Relaxed structures from a DFT study of these cases:
- an As vacancy with added F near the interface of Al2O3 on In-terminated InAs(001)
- an As vacancy near the interface of Al2O3 on In-terminated InAs(001)

They can include metastable forms and reference structures, such as a clean host or a free molecule. Learned potentials proposed many of the starting structures, and made any amorphous part.

A periodic cell (Al62As39FH2In48O104), relaxed in r2SCAN:
256
Lattice="12.2171 0 0 0 12.2171 0 -0.1269 -0.2775 28.9809" pbc="T T T"
In 3.291 5.436 0.015
O 10.123 10.033 0.011
In 2.695 0.168 0.323
In 11.934 9.03 0.447
In 8.944 6.122 0.531
In 6.304 8.737 0.498
In 6.167 2.962 0.584
In 9.198 11.856 0.617
As 1.379 4.188 1.43
As 4.434 7.318 1.629
As 1.447 10.567 1.758
As 10.722 1.336 1.897
As 4.404 1.487 1.853
As 10.638 7.406 2.038
As 7.392 10.6 1.982
As 7.545 4.563 2.095
In 0.076 5.806 3.216
In 2.993 8.964 3.189
In 2.854 3.015 3.311
In 9.161 2.941 3.359
In 9.058 9.035 3.363
In 0.014 12.056 3.42
In 5.886 12.15 3.429
In 5.904 6.038 3.455
As 7.553 1.417 4.848
As 1.492 7.446 4.784
As 1.469 1.428 4.912
As 10.703 4.447 4.874
As 4.398 4.459 4.913
As 7.51 7.552 4.904
As 4.429 10.493 4.858
As 10.614 10.551 4.878
In 9.092 5.995 6.332
In 12.153 8.974 6.33
In 6.012 2.941 6.365
In 12.143 2.919 6.436
In 6.023 9.068 6.434
In 2.952 12.06 6.389
In 9.051 12.072 6.379
In 2.953 6.017 6.458
As 4.495 1.383 7.884
As 10.573 1.394 7.902
As 7.545 4.486 7.872
As 10.579 7.529 7.904
As 1.42 10.533 7.898
As 1.422 4.463 7.967
As 4.531 7.519 7.956
As 7.541 10.591 7.969
In 2.991 2.916 9.421
In 9.034 2.926 9.384
In 12.075 6 9.44
In 3.021 9.086 9.434
In 12.08 12.065 9.397
In 6.05 5.972 9.48
In 9.086 9.064 9.492
In 5.98 12.112 9.474
As 1.456 1.329 10.932
As 7.463 1.512 10.949
As 1.468 7.522 10.854
As 4.504 4.407 10.981
As 10.495 4.461 10.971
As 7.577 7.495 11.012
As 4.471 10.621 11.032
As 10.616 10.623 11.03
In 0.095 3.111 12.232
In 8.917 -0.078 12.406
In 2.95 5.998 12.394
In 0.111 9.12 12.427
In 6.015 9.032 12.502
In 5.98 2.938 12.63
In 9.095 6.023 12.625
In 2.907 12.088 12.635
F 9.693 1.588 13.632
As 10.866 7.515 13.834
As 4.354 7.55 13.931
As 1.447 4.442 14.012
As 7.52 10.636 13.98
As 1.262 10.726 14.137
As 4.47 1.371 14.194
As 7.469 4.531 14.181
In 9.301 9.157 15.189
In 8.73 2.538 15.341
In 3.21 3.239 15.539
In -0.021 6.004 15.527
In 2.857 9.221 15.546
In 5.706 6.018 15.628
H 8.291 7.728 15.635
In 5.876 11.847 15.728
In 11.542 11.975 15.899
O 7.221 1.271 16.008
O 4.713 10.085 16.126
O 11.046 9.782 16.285
O 4 4.992 16.49
O 10.869 5.148 16.733
O 6.393 7.567 16.879
O 1.381 6.694 16.999
O 3.779 7.664 17.133
Al 5.143 8.749 17.209
O 1.163 0.068 17.26
O 8.258 9.831 17.255
O 2.421 2.603 17.356
O 8.966 2.631 17.387
O 1.79 9.606 17.521
Al 3.03 6.079 17.578
Al 7.939 8.094 17.582
Al 9.772 5.949 17.748
O 9.713 7.724 17.654
Al 7.264 1.318 17.784
O 11.497 1.848 17.85
O 8.14 5.304 17.793
O 6.004 0.055 17.944
Al 0.964 1.662 17.95
Al 10.765 9.155 17.877
Al 1.34 8.057 18.143
Al 1.844 11.15 18.388
O 8.667 0.447 18.467
Al 8.233 3.751 18.539
Al 8.673 10.937 18.534
O 5.667 9.603 18.617
Al 10.001 1.738 18.721
O 6.739 2.767 18.721
O 10.432 10.641 18.805
O 12.015 8.435 18.944
O 3.413 11.486 18.949
Al 2.96 3.127 18.976
O 2.623 4.863 18.96
Al 5.083 11.223 19.004
O 2.427 7.334 19.322
O 7.529 7.705 19.299
O 5.528 5.111 19.433
O 10.007 5.845 19.49
O 1.627 2.12 19.617
O 9.216 3.026 19.845
Al 6.373 6.496 19.909
O 0.779 11.505 19.907
Al 5.821 3.526 20.048
O 8.034 10.203 19.958
O 4.255 2.63 20.093
Al 6.56 9.147 20.197
Al 11.192 11.491 20.164
O 10.614 0.917 20.319
O 0.232 6.163 20.349
Al 1.95 5.692 20.427
O 5.265 7.808 20.385
O 11.554 3.372 20.509
Al 11.137 5.018 20.536
Al 11.647 7.808 20.588
Al 3.556 7.909 20.551
O 5.547 10.78 20.774
Al 9.083 6.586 20.859
Al 0.854 2.787 21.047
O 9.896 8.14 20.964
O 2.978 9.414 21.249
O 7.471 6.073 21.254
Al 1.537 -0.07 21.426
Al 10.104 2.385 21.369
Al 8.925 9.721 21.436
O 3.094 6.509 21.515
O 10.607 10.515 21.536
O 3.295 0.083 21.64
Al 4.231 1.64 21.647
O 6.711 3.578 21.58
O 1.729 4.225 21.58
O 5.93 1.082 21.664
O 10.131 5.505 21.885
O 7.354 8.803 21.942
Al 4.088 10.65 21.935
O 0.307 8.267 21.987
O 0.835 1.395 22.117
Al 6.6 11.731 22.242
O 8.773 1.672 22.345
O 8.279 11.163 22.348
Al 1.667 9.331 22.527
O 0.849 10.928 22.488
Al 7.08 2.171 22.613
Al 7.095 5.143 22.723
O 3.832 2.701 22.938
O 10.981 2.97 22.952
O 5.288 5.165 22.996
Al 4.044 6.409 22.97
Al 11.422 10.758 23.109
O 4.83 7.92 23.194
O 5.367 10.935 23.182
Al 8.986 0.199 23.444
Al 1.517 4.577 23.36
O 0.143 5.608 23.425
Al 6.545 8.155 23.394
O 10.858 0.213 23.508
O 8.47 4.334 23.524
Al 10.461 4.947 23.598
O 3.022 10.394 23.61
Al 12.077 1.695 23.657
O 7.165 0.581 23.795
Al 0.025 7.425 23.805
Al 4.795 3.732 23.919
O 1.797 8.226 23.862
O 2.856 5.572 24.047
O 7.244 6.619 23.976
O 6.345 2.851 24.189
O 11.494 9.367 24.19
O 1.088 3.138 24.28
O 10.48 6.725 24.303
Al 4.268 11.32 24.454
O 8.95 11.343 24.948
O 6.59 9.083 24.974
O 4.499 0.696 25.067
Al 8.353 3.628 25.128
Al 2.691 9.175 25.076
O 0.646 0.896 25.241
Al 6.498 1.285 25.337
O 10.084 4.14 25.346
Al 7.505 10.475 25.534
O 4.514 4.516 25.553
Al 3.422 5.95 25.727
O 0.369 7.513 25.699
Al 7.342 6.407 25.767
O 3.579 7.752 25.796
O 4.229 10.159 25.787
O 8.185 2.011 25.904
Al 1.325 2.46 25.883
Al 12.004 9.27 25.907
Al 10.475 6.905 26.034
O 1.455 10.144 26.018
O 7.274 4.628 26.163
Al 5.221 8.436 26.174
O 6.466 11.741 26.227
O 11.405 10.915 26.423
Al 0.7 11.776 26.415
O 5.859 6.862 26.544
O 8.768 7.122 26.493
Al 9.725 11.183 26.544
Al 4.113 1.397 26.644
O 5.661 2.248 26.73
O 2.774 2.385 26.758
Al 5.682 4.05 26.774
Al 10.91 4.034 26.877
O 8.448 9.974 26.929
O 0.184 3.118 27.024
O 10.758 8.439 26.974
O 2.303 5.635 27.058
O 11.414 5.713 27.082
Al 5.131 10.98 27.12
Al 0.774 6.59 27.174
Al 8.74 1.79 27.606
O 9.547 0.229 27.697
O 5.529 9.397 27.722
O 4.062 -0.028 27.753
Al 9.107 8.578 27.768
O 0.969 0.352 27.997
O 10.06 2.91 27.952
H 9.098 5.042 28.041
O 5.035 4.263 28.404
O 0.989 7.574 28.55
In 11.941 2.03 28.807
O 7.569 1.549 28.854
O 8.02 7.736 28.934

A periodic cell (Al62As39FH2In48O104), relaxed in r2SCAN:
256
Lattice="12.2171 0 0 0 12.2171 0 -0.1269 -0.2775 28.9809" pbc="T T T"
In 3.303 5.461 0.022
O 10.141 10.063 0.044
In 2.717 0.21 0.337
In 6.31 8.76 0.522
In 11.951 9.05 0.494
In 6.186 3.02 0.617
In 8.951 6.148 0.559
In 9.221 11.886 0.634
As 1.39 4.208 1.433
As 4.442 7.335 1.646
As 1.466 10.602 1.773
As 10.739 1.378 1.892
As 4.426 1.518 1.87
As 7.403 10.633 1.99
As 7.559 4.598 2.144
As 10.642 7.427 2.071
In 0.081 5.815 3.237
In 2.999 8.982 3.208
In 2.856 3.027 3.33
In 9.169 2.949 3.389
In 9.054 9.063 3.389
In 0.017 12.086 3.434
In 5.899 6.059 3.495
In 5.899 12.169 3.45
As 1.505 7.45 4.796
As 1.477 1.441 4.94
As 7.567 1.423 4.878
As 10.72 4.444 4.897
As 4.395 4.468 4.94
As 7.514 7.572 4.933
As 4.445 10.502 4.87
As 10.618 10.577 4.898
In 9.096 5.989 6.341
In 12.154 8.976 6.332
In 6.019 2.946 6.388
In 2.973 12.067 6.408
In 9.056 12.08 6.429
In 12.154 2.925 6.484
In 2.953 6.026 6.492
In 6.016 9.074 6.471
As 4.517 1.382 7.912
As 10.578 1.402 7.949
As 7.537 4.501 7.887
As 10.601 7.504 7.9
As 1.449 10.51 7.891
As 1.438 4.474 8.013
As 4.534 7.516 8.003
As 7.534 10.586 8.012
In 9.039 2.972 9.415
In 12.125 12.042 9.387
In 3.027 2.925 9.454
In 6.045 5.959 9.536
In 12.088 6.011 9.493
In 9.059 8.978 9.477
In 3.017 9.079 9.482
In 5.979 12.111 9.534
As 1.476 1.334 10.897
As 1.485 7.515 10.937
As 10.647 10.519 10.933
As 7.479 1.532 10.977
As 10.494 4.505 10.994
As 4.538 4.376 11.056
As 7.58 7.458 11.079
As 4.444 10.621 11.096
In 9.066 -0.084 12.245
In 12.109 2.893 12.244
In 2.926 5.918 12.468
In 6.02 9.029 12.536
In 0.046 9.083 12.473
In 2.867 -0.072 12.653
In 6.041 2.926 12.739
In 9.044 5.934 12.736
F 10.627 1.391 12.793
As 10.84 7.482 13.919
As 7.569 10.727 13.905
As 1.376 4.295 13.984
As 4.388 7.481 13.991
As 4.448 1.357 14.244
As 1.201 10.756 14.163
As 7.629 4.306 14.355
In 9.227 9.168 15.155
In 9.107 2.005 15.399
In 0.005 5.9 15.524
In 2.86 9.192 15.531
In 3.151 3.206 15.598
H 8.162 7.77 15.572
In 5.809 5.885 15.684
In 5.873 11.815 15.718
O 7.238 1.195 16.032
In 11.596 12.031 16.003
O 4.725 10.037 16.13
O 10.94 9.969 16.286
O 3.998 4.953 16.503
O 10.916 5.095 16.788
O 1.383 6.642 17
O 6.377 7.489 16.957
O 1.217 0.047 17.224
O 3.755 7.643 17.197
Al 5.135 8.699 17.227
O 8.233 9.805 17.268
O 2.331 2.596 17.428
O 8.998 2.613 17.397
O 1.729 9.56 17.458
Al 3.03 6.035 17.583
O 9.711 7.717 17.552
Al 7.927 8.07 17.593
O 11.426 1.503 17.736
O 8.123 5.29 17.747
Al 9.763 5.928 17.7
Al 7.195 1.288 17.791
Al 10.733 9.175 17.839
O 5.941 0.038 17.966
Al 0.924 1.603 18.023
Al 1.318 8.013 18.128
Al 1.838 11.082 18.348
O 8.609 0.422 18.471
Al 8.202 3.727 18.487
Al 8.639 10.916 18.542
O 5.7 9.569 18.617
Al 9.942 1.7 18.698
O 6.692 2.765 18.683
O 10.401 10.634 18.81
O 11.981 8.44 18.906
O 2.593 4.859 18.996
Al 5.07 11.171 19.015
O 3.391 11.369 18.956
Al 2.84 3.11 19.072
O 7.59 7.664 19.341
O 5.511 5.099 19.415
O 9.948 5.879 19.446
O 2.369 7.345 19.358
O 1.496 2.096 19.688
O 9.114 2.965 19.843
O 0.775 11.476 19.849
Al 6.356 6.478 19.897
Al 5.786 3.512 20.031
O 8.026 10.189 19.973
O 4.208 2.62 20.113
Al 11.198 11.476 20.145
O 11.507 3.43 20.192
Al 6.56 9.135 20.223
O 10.614 0.905 20.276
O 0.187 6.201 20.341
Al 1.888 5.683 20.446
O 5.262 7.793 20.37
Al 11.091 5.051 20.472
Al 3.546 7.878 20.545
Al 11.635 7.837 20.582
Al 9.015 6.66 20.766
O 5.559 10.74 20.784
O 9.89 8.178 20.948
Al 0.589 2.773 21.174
Al 1.612 -0.111 21.345
Al 10.073 2.356 21.275
O 7.442 6.085 21.255
O 3 9.385 21.264
Al 8.934 9.739 21.445
O 3.074 6.482 21.516
O 10.624 10.528 21.535
O 3.365 0.028 21.605
O 5.955 1.073 21.639
O 6.696 3.58 21.566
O 1.582 4.231 21.602
Al 4.234 1.617 21.654
O 10.117 5.582 21.844
O 0.298 8.278 21.996
O 7.359 8.816 21.968
Al 4.12 10.604 21.959
O 1.02 1.314 22.129
Al 6.614 11.729 22.243
O 8.307 11.204 22.334
O 8.828 1.745 22.418
O 0.884 10.909 22.429
O 11.315 2.774 22.541
Al 1.687 9.32 22.52
Al 7.087 2.172 22.588
Al 7.07 5.164 22.712
O 3.891 2.665 22.967
O 5.268 5.174 22.988
Al 4.013 6.407 22.975
Al 11.469 10.763 23.088
O 4.817 7.92 23.174
O 5.399 10.921 23.199
Al 1.415 4.608 23.37
Al 6.529 8.166 23.412
Al 9.014 0.217 23.46
O 10.901 0.201 23.525
O 8.507 4.446 23.497
O 0.047 5.663 23.498
Al -0.002 1.586 23.602
Al 10.335 5.244 23.611
O 3.046 10.392 23.62
O 7.173 0.598 23.78
Al 0.018 7.511 23.82
Al 4.823 3.737 23.921
O 1.802 8.236 23.875
O 2.801 5.574 24.047
O 7.216 6.633 24.004
O 6.425 2.909 24.173
O 11.544 9.404 24.204
O 1.052 3.136 24.268
O 10.41 6.912 24.317
Al 4.291 11.326 24.461
O 6.591 9.091 24.997
O 8.957 11.357 24.954
O 4.531 0.706 25.06
Al 8.343 3.649 25.071
Al 2.711 9.186 25.086
O 0.743 0.865 25.22
O 10.116 4.164 25.238
Al 6.527 1.3 25.332
O 4.537 4.558 25.54
Al 7.516 10.481 25.552
Al 3.391 5.949 25.717
O 0.348 7.541 25.714
Al 7.354 6.436 25.798
O 3.603 7.749 25.79
O 4.238 10.173 25.804
O 8.217 2.031 25.87
Al 1.351 2.46 25.86
Al 12.02 9.308 25.937
O 1.477 10.146 26.047
Al 10.484 6.979 26.065
O 7.302 4.65 26.152
Al 5.234 8.444 26.214
O 6.483 11.758 26.232
O 11.425 10.959 26.434
Al 0.741 11.787 26.434
O 8.779 7.151 26.529
Al 4.138 1.425 26.629
O 5.893 6.889 26.613
Al 9.739 11.213 26.554
O 5.681 2.285 26.688
O 2.807 2.429 26.721
Al 10.934 4.042 26.785
Al 5.702 4.085 26.771
O 8.466 10 26.947
O 0.2 3.125 26.983
O 11.4 5.724 27.047
O 10.767 8.493 27.003
O 2.292 5.649 27.06
Al 5.142 11.007 27.13
Al 0.764 6.599 27.182
Al 8.748 1.83 27.585
O 4.078 0.011 27.749
O 9.54 0.26 27.702
O 5.534 9.428 27.746
Al 9.118 8.617 27.811
O 10.076 2.951 27.884
O 0.998 0.393 28
H 9.068 5.048 28.077
O 5.044 4.282 28.398
O 0.969 7.573 28.563
O 7.569 1.631 28.827
In 11.951 2.084 28.795
O 8.035 7.771 28.971

A periodic cell (Al62As39FH2In48O104, charge +1, net moment 1 μB), relaxed in r2SCAN:
256
Lattice="12.2171 0 0 0 12.2171 0 -0.1269 -0.2775 28.9809" pbc="T T T"
In 3.296 5.439 0.015
O 10.122 10.044 0.014
In 2.698 0.18 0.321
In 11.933 9.036 0.445
In 8.943 6.129 0.534
In 6.306 8.743 0.508
In 6.172 2.973 0.586
In 9.196 11.866 0.619
As 1.376 4.201 1.428
As 4.428 7.33 1.632
As 1.443 10.582 1.755
As 10.718 1.352 1.897
As 4.401 1.504 1.853
As 10.633 7.42 2.04
As 7.388 10.615 1.985
As 7.538 4.579 2.102
In 0.077 5.824 3.208
In 2.989 8.982 3.183
In 2.852 3.033 3.307
In 9.159 2.962 3.355
In 9.055 9.052 3.36
In 0.014 12.074 3.415
In 5.881 12.168 3.425
In 5.898 6.056 3.458
As 7.548 1.441 4.845
As 1.484 7.47 4.782
As 1.464 1.45 4.912
As 4.389 4.48 4.918
As 10.695 4.474 4.872
As 7.502 7.577 4.907
As 4.419 10.516 4.858
As 10.607 10.576 4.878
In 9.087 6.022 6.327
In 12.146 8.999 6.321
In 12.133 2.942 6.424
In 6.012 2.967 6.357
In 2.947 6.047 6.45
In 6.015 9.098 6.429
In 2.948 12.086 6.387
In 9.043 12.098 6.37
As 4.5 1.408 7.885
As 10.563 1.421 7.9
As 7.539 4.515 7.873
As 10.563 7.569 7.906
As 1.408 10.563 7.898
As 1.406 4.496 7.955
As 4.52 7.553 7.958
As 7.527 10.627 7.971
In 2.985 2.951 9.386
In 9.031 2.958 9.373
In 12.065 6.037 9.422
In 3.012 9.125 9.426
In 12.063 12.088 9.388
In 5.983 -0.068 9.485
In 6.046 6.009 9.467
In 9.071 9.108 9.489
As 1.451 7.564 10.847
As 1.446 1.368 10.906
As 7.47 1.556 10.972
As 4.478 4.452 10.956
As 10.486 4.499 10.968
As 7.561 7.54 11.014
As 4.457 10.659 11.041
As 10.58 10.685 11.049
In 0.131 3.185 12.186
In 2.937 6.041 12.376
In 0.046 9.133 12.394
In 8.878 -0.036 12.462
In 6.003 9.075 12.507
In 2.915 -0.039 12.606
In 5.934 2.978 12.594
In 9.099 6.08 12.604
F 9.617 1.503 13.911
As 10.868 7.535 13.862
As 4.336 7.585 13.922
As 1.463 4.47 14
As 7.5 10.659 14.025
As 7.393 4.621 14.119
As 1.313 10.702 14.079
As 4.459 1.409 14.198
In 9.27 9.143 15.197
In 8.552 2.683 15.362
In -0.007 5.997 15.527
In 3.199 3.266 15.55
In 5.658 6.051 15.635
H 8.268 7.706 15.616
In 2.864 9.196 15.576
In 5.826 11.873 15.739
O 7.143 1.326 16.037
In 11.833 11.766 15.97
O 4.703 10.092 16.152
O 11.064 9.771 16.306
O 3.985 5.006 16.509
O 10.898 5.098 16.72
O 6.401 7.561 16.893
O 1.381 6.699 17.001
O 3.797 7.668 17.13
Al 5.161 8.754 17.224
O 1.292 0.033 17.275
O 8.337 9.776 17.279
O 2.404 2.603 17.356
O 9.011 2.636 17.356
O 1.766 9.588 17.524
Al 3.027 6.095 17.614
O 9.735 7.672 17.62
Al 7.956 8.042 17.596
O 8.151 5.27 17.744
Al 9.79 5.899 17.725
Al 7.228 1.297 17.803
O 11.495 1.633 17.751
Al 10.73 9.132 17.897
O 5.982 0.041 17.957
Al 0.98 1.626 17.954
Al 1.313 8.042 18.16
O 8.655 0.428 18.428
Al 1.885 11.099 18.444
Al 8.249 3.729 18.527
Al 8.687 10.92 18.545
O 5.735 9.595 18.616
Al 10.006 1.692 18.68
O 6.748 2.761 18.717
O 10.448 10.64 18.807
Al 2.947 3.12 18.984
O 2.611 4.853 18.97
O 11.997 8.428 18.957
Al 5.117 11.191 19.038
O 3.445 11.408 19.003
O 2.44 7.323 19.306
O 7.564 7.659 19.316
O 5.525 5.097 19.42
O 9.988 5.804 19.471
O 1.607 2.106 19.611
O 9.219 2.975 19.815
Al 6.367 6.475 19.918
O 0.798 11.485 19.914
Al 5.819 3.514 20.044
O 8.053 10.183 19.964
O 4.251 2.613 20.085
Al 6.582 9.126 20.216
Al 11.21 11.472 20.173
O 10.629 0.898 20.289
O 0.227 6.16 20.34
O 11.555 3.364 20.431
Al 1.938 5.671 20.44
O 5.268 7.799 20.359
Al 11.134 5.009 20.528
Al 11.645 7.799 20.608
Al 3.559 7.893 20.555
Al 9.065 6.582 20.827
O 5.569 10.745 20.793
O 9.897 8.128 20.952
Al 0.825 2.773 21.053
Al 10.105 2.358 21.341
O 7.464 6.056 21.258
O 2.979 9.396 21.253
Al 1.556 -0.091 21.443
Al 8.936 9.708 21.45
O 3.091 6.493 21.511
O 10.619 10.5 21.542
O 3.311 0.061 21.646
Al 4.238 1.623 21.648
O 6.714 3.565 21.57
O 1.706 4.21 21.583
O 5.938 1.064 21.653
O 10.131 5.513 21.87
O 7.367 8.781 21.946
O 0.314 8.256 21.997
Al 4.099 10.623 21.952
O 0.848 1.373 22.111
O 8.781 1.658 22.332
Al 6.608 11.721 22.258
O 8.287 11.149 22.354
Al 1.676 9.318 22.54
O 0.855 10.912 22.495
Al 7.086 2.16 22.603
Al 7.093 5.133 22.73
O 3.838 2.689 22.932
O 11.017 2.945 22.883
O 5.284 5.154 22.988
Al 4.04 6.397 22.97
Al 11.428 10.748 23.12
O 4.833 7.911 23.157
O 5.376 10.924 23.196
Al 8.993 0.191 23.447
Al 1.502 4.569 23.365
O 0.131 5.606 23.427
Al 6.545 8.142 23.399
O 10.863 0.203 23.507
O 8.483 4.333 23.514
Al 12.086 1.681 23.648
Al 10.448 4.976 23.593
O 3.032 10.378 23.612
O 7.17 0.577 23.788
Al 0.024 7.425 23.816
Al 4.798 3.721 23.916
O 1.801 8.215 23.875
O 2.847 5.561 24.044
O 7.236 6.605 23.984
O 6.355 2.849 24.177
O 11.498 9.356 24.197
O 1.079 3.126 24.276
O 10.472 6.734 24.306
Al 4.272 11.313 24.463
O 8.95 11.337 24.949
O 6.587 9.071 24.977
O 4.502 0.694 25.062
Al 8.36 3.622 25.119
Al 2.697 9.166 25.088
O 0.655 0.883 25.233
Al 6.503 1.282 25.333
O 10.1 4.125 25.32
O 4.521 4.516 25.546
Al 7.505 10.466 25.535
Al 3.415 5.939 25.725
O 0.361 7.506 25.705
Al 7.348 6.402 25.778
O 3.596 7.738 25.787
O 4.226 10.154 25.797
O 8.191 2.005 25.893
Al 1.328 2.447 25.879
Al 12.005 9.267 25.917
Al 10.479 6.91 26.041
O 1.456 10.135 26.024
O 7.285 4.621 26.158
Al 5.23 8.425 26.191
O 6.465 11.736 26.221
O 11.405 10.914 26.422
Al 0.703 11.771 26.417
O 8.772 7.122 26.5
Al 9.724 11.181 26.549
Al 4.12 1.397 26.64
O 5.872 6.856 26.567
O 5.667 2.25 26.72
O 2.78 2.386 26.748
Al 5.689 4.053 26.771
Al 10.918 4.027 26.858
O 8.447 9.972 26.931
O 0.189 3.111 27.018
O 10.761 8.44 26.987
O 2.301 5.633 27.059
O 11.409 5.705 27.08
Al 5.133 10.979 27.125
Al 0.77 6.582 27.182
Al 8.739 1.792 27.599
O 9.546 0.231 27.697
O 5.534 9.397 27.729
O 4.068 -0.024 27.754
Al 9.107 8.581 27.776
O 10.06 2.913 27.936
O 0.97 0.356 27.995
H 9.087 5.036 28.051
O 5.036 4.264 28.4
O 0.984 7.569 28.555
O 7.57 1.56 28.85
In 11.936 2.032 28.801
O 8.021 7.744 28.944
